Ag2Co8Ni (C2/m, no. 12) was studied in r2SCAN, where its D_calc equals 9.351 g cm⁻³, its average nearest-neighbor distance equals 2.404 Å, its cell parameter a equals 12.74 Å, its unit-cell edge length b equals 3.795 Å, its unit cell dimension c equals 5.744 Å and its β angle of the conventional unit cell equals 107.5 degrees.
Within PBEsol, CeGd2In3 (P4/mmm, no. 123) is found to have a D_calc of 8.609 g cm⁻³, an average nearest-neighbor distance of 3.280 Å, a cell parameter a of 3.366 Å, a unit cell dimension c of 13.61 Å and an average Gd-site bond length (12 nearest neighbors) of 3.305 Å.
Ti3Fe4 (I4/mmm, no. 139) was studied in PBEsol (remark: doubtful), where its D_calc equals 6.829 g cm⁻³, its average nearest-neighbor distance equals 2.499 Å, its cell parameter a equals 2.932 Å, its unit cell dimension c equals 20.77 Å and its average Ti-site bond length (8 nearest neighbors) equals 2.616 Å.
B20 CrGe (P213) (-2% biaxial strain in the (001) plane) was studied in PBEsol, where its D_calc equals 8.174 g cm⁻³, its average nearest-neighbor distance equals 2.363 Å, its shortest Ge–X distance (X in the first shell) equals 2.363 Å, its maximum first-shell bond length around germanium equals 2.936 Å and its ε_zz (z normal to the (001) plane) equals 1.534 %.